Simulation summary

[DFT (r2SCAN)] Ti3Nb in P63/mmc: imaginary part of the interband dielectric function at 3 eV = 19, imaginary part of the interband dielectric function at 5 eV = 8.3
[DFT (r2SCAN)] Y2PdAu3 in Pmm2: imaginary part of the interband dielectric function at 3 eV = 9.7, imaginary part of the interband dielectric function at 5 eV = 7.1
[DFT (r2SCAN)] Ag7Au2 in P-62m: imaginary part of the interband dielectric function at 3 eV = 2.6, imaginary part of the interband dielectric function at 5 eV = 3.9
[DFT (r2SCAN)] ZrAuZnSn in Pmmm: imaginary part of the interband dielectric function at 3 eV = 17, imaginary part of the interband dielectric function at 5 eV = 12
[DFT (r2SCAN)] Hf2WIn in P4/mmm: imaginary part of the interband dielectric function at 0.5 eV = 13, imaginary part of the interband dielectric function at 0.75 eV = 28, imaginary part of the interband dielectric function at 1 eV = 15, imaginary part of the interband dielectric function at 1.25 eV = 15, imaginary part of the interband dielectric function at 1.5 eV = 19, imaginary part of the interband dielectric function at 2 eV = 19
[DFT (r2SCAN)] ZnIn14Ga in Cmmm: imaginary part of the interband dielectric function at 3 eV = 4.1, imaginary part of the interband dielectric function at 5 eV = 0.86
[DFT (r2SCAN)] Ni8Bi8SI in P4: imaginary part of the interband dielectric function at 3 eV = 14, imaginary part of the interband dielectric function at 5 eV = 8.4
[DFT (r2SCAN)] EuCr2As2 in I4/mmm: imaginary part of the interband dielectric function at 3 eV = 10, imaginary part of the interband dielectric function at 5 eV = 9.0
[DFT (r2SCAN)] Sr2Ir3PtGa4 in P-4m2: imaginary part of the interband dielectric function at 0.5 eV = 49, imaginary part of the interband dielectric function at 0.75 eV = 41, imaginary part of the interband dielectric function at 1 eV = 41, imaginary part of the interband dielectric function at 1.25 eV = 33, imaginary part of the interband dielectric function at 1.5 eV = 25, imaginary part of the interband dielectric function at 2 eV = 21
[DFT (r2SCAN)] Sc2Pt4GaAl in P-3m1: imaginary part of the interband dielectric function at 3 eV = 13, imaginary part of the interband dielectric function at 5 eV = 7.3
[DFT (r2SCAN)] PbTa3S6 in P63/mcm: imaginary part of the interband dielectric function at 3 eV = 6.9, imaginary part of the interband dielectric function at 5 eV = 10
[DFT (r2SCAN)] Yb2Ru2O7 in Fd-3m: imaginary part of the interband dielectric function at 0.5 eV = 3.3, imaginary part of the interband dielectric function at 0.75 eV = 6.9, imaginary part of the interband dielectric function at 1 eV = 2.6, imaginary part of the interband dielectric function at 1.25 eV = 3.8, imaginary part of the interband dielectric function at 1.5 eV = 3.0, imaginary part of the interband dielectric function at 2 eV = 4.8